Computed values

Task: estimate the SevenNet-0 (machine-learned potential) result for tetragonal Pb$_{4}$GeSTe$_{4}$ (I4mm).
Answer: V/N 33.0 Å³ per atom

Q: What does DFT (PBEsol) give for tetragonal Al$_{2}$MnV (P4/mmm)?
A: The incompressibility is 141 GPa.

Task: estimate the PBE+U result for monoclinic FeMn$_{6}$LuO$_{12}$ (C2/m).
Answer: magnetic moment per atom 1.35 μB per atom

Task: estimate the DFT (PBEsol) result for tetragonal SbSO (I4/mmm).
Answer: V/N 17.1 Å³ per atom

Task: estimate the HSE06 hybrid DFT result for SrTa4O11 (P6322) (at 8 GPa).
Answer: relative volume change -3.930 %

Task: estimate the SevenNet-l3i5 (machine-learned potential) result for Ca2Co2Cu (Immm) (remark: doubtful: it relaxed to a cell whose proportions differ from the given one's by over 8%).
Answer: incompressibility 59 GPa

Task: estimate the HSE06 hybrid DFT result for orthorhombic NiSrO$_{2}$ (Cmcm) (in the unit cell of SrZnO$_{2}$).
Answer: maximum site-projected spin moment 1.707 μ_B

Q: What does DFT (PBEsol) give for trigonal Al$_{2}$LuLaO$_{6}$ (P$\bar{3}$m1)?
A: The harmonic average of the effective mass of holes over crystal directions is 1.916 mₑ and the median optical transition energy is 9.598 eV.

Q: What does vdW-DF2 give for Ba2MgF6 (I4/mmm)?
A: The V/N is 15.7 Å³ per atom.

Task: estimate the DFT (PBEsol) result for MoSi2-type Au2Al (I4/mmm) (remark: doubtful).
Answer: cell length c 8.723 Å and average distance from the Au site to its 12 nearest neighbors 2.893 Å

Task: estimate the MACE-MPA-0 (machine-learned potential) result for monoclinic Al$_{2}$CuAu$_{6}$ (C2/m) (remark: without LO-TO splitting).
Answer: highest phonon wavenumber at q = 0 (without LO–TO splitting) 268 cm⁻¹

Task: estimate the r2SCAN meta-GGA result for monoclinic BiCaSe$_{2}$Br (C2/m).
Answer: density 5.261 g/cc, avg. NN distance r$_{NN}$ 2.810 Å, lattice parameter a 13.94 Å, unit-cell parameter b 4.177 Å, cell length c 10.56 Å and conventional unit cell angle β 91.90 degrees

Q: What does r²SCAN+D4 give for C12H4F4Br2O2 (P-1) (remark: doubtful: it includes the strain energy of another functional's geometry)?
A: The formation energy from the elements is -0.42 eV atom⁻¹.

Task: estimate the r2SCAN meta-GGA result for CdHg4Se3STe (C2221) (-1% biaxial strain in the (010) plane).
Answer: longest Te bond length in the first coordination shell 2.809 Å and out-of-plane strain ε$_{⊥}$ for the (010) orientation 1.507 %

Q: What does PBEsol+DMFT give for trigonal RuW$_{2}$ (P$\bar{3}$m1) (in the unit cell of V$_{2}$Ru)?
A: The maximum dynamically screened moment of a d shell in the paramagnetic state is 0.121 μ_B, the maximum instantaneous local moment of a d shell is 1.503 μ_B and the QP mass enhancement is 1.065.

Q: What does DFT-LDA give for trigonal Pt$_{2}$ZrVS$_{8}$ (P3m1)?
A: The density of electronic states g(E) within roughly 0.4 eV on either side of the Fermi level is 0.307 states/eV per atom, the spin polarisation in the vicinity of the Fermi level is 57.36 % and the maximum site-projected spin moment is 1.234 μ_B.